FeSi-type RuSi [P213] / r2SCAN / magnetic moment 0.00 Bohr magnetons per atom